Crystal & Space group & Method & Result \\
\hline
Y₄Zr₄O₅N₄I₆ & Immm & r²SCAN+rVV10 & D_calc 5.19 g/cm³; energy above the convex hull of competing phases 32 meV per atom; cohesive energy per atom 6.16 eV per atom \\
Ba₂In₂SnN₄ & P2₁/m & r²SCAN & D_calc 5.28 g/cm³; energy above the convex hull of competing phases 32 meV per atom; cohesive energy per atom 3.94 eV per atom; DOS(EF) 0.38 per eV per atom \\
HfWO₅ & P1̄ & r²SCAN & D_calc 8.57 g/cm³; energy above the convex hull of competing phases 28 meV per atom; cohesive energy per atom 7.00 eV per atom \\
Cr4CH3 & Pm-3m & OFR2 & D_calc 6.30 g/cm³; DOS(EF) 0.38 per eV per atom \\